Calculated properties

- interstitial gallium near the interface between amorphous SiO2 and amorphous InGaZnO4 in model 2, 0.9 Å into the amorphous InGaZnO4 from interface 2, bonded to 5 O at charge +3, bonded to 3 O + 1 Si at charge +1: TASK (remark: one site in one model; the glass itself may hold the carrier; includes a wider rearrangement of the stack; not converged with the cell's size; an unsure charge correction; the same calculation in HSE06 missed its lab check) transition level above valence band of amorphous InGaZnO4 (+3/+1) 1.96 eV
- near-interface Fe_Ga in an a-HfO2/a-InGaZnO4 stack, 2.9 Å into the amorphous InGaZnO4 from interface 1: r2SCAN (remark: one site in one model) transition level above valence band of amorphous InGaZnO4 (+1/0) 1.04 eV
- a Ga vacancy with added 3 H near the interface of amorphous Al2O3 on amorphous InGaZnO4, 2.2 Å into the amorphous InGaZnO4 from interface 1: r2SCAN (remark: one site in one model; one charge is only metastable; the glass itself may hold the carrier; includes a wider rearrangement of the stack; an unsure charge correction; the same calculation in HSE06 missed its lab check) transition level above valence band of amorphous InGaZnO4 (+4/+3) -0.07 eV